[HISS] monoclinic HfO2, nitrogen-titanium pair (N(i)–Ti(Hf)), spin-polarized, total moment 1 μB at charge state -2 and 0 μB at charge state -3, not the lowest-energy structure but a metastable one at charge state -2 (remark: one charge is never the lowest (negative U); the same atoms are lower as another defect; such barriers missed their lab check, and real ones can be far lower): classical electron capture barrier at charge -2 from the configuration coordinate diagram = 0.45 eV, Marcus barrier height for electron trapping at the defect with charge -2 = 0.20 eV
[RPBE//r2SCAN+rVV10] α-cristobalite SiO2(101) surface with 4.9 single silanol groups/nm², reaction In-O-H* + Zr(NMe2)4 → In-O-Zr(NMe2)3* + HNMe2 (next cycle's ligand exchange; following O-H* + InMe3 → O-InMe2* + CH4 and then O-InMe2* + H2O → O-InMe(OH)* + CH4 and then O-InMe(OH)* + H2O → O-In(OH)2* + CH4; the grafted In is bonded to one O and one OH of the surface), 1.63 nm² supercell (remark: not checked against measurements; the starting surface has a lower form): reactant E_ad (negative for exothermic adsorption) = -0.32 eV, ΔE_rxn (separated reactants → separated products) = -0.94 eV, final-state energy with the by-product desorbed, referenced to the isolated reactants (best site found) = -0.85 eV, energy change on going from infinitely separated reactants to surface-bound products, before any desorb = -1.22 eV, desorption energy of the gaseous byproduct = 0.28 eV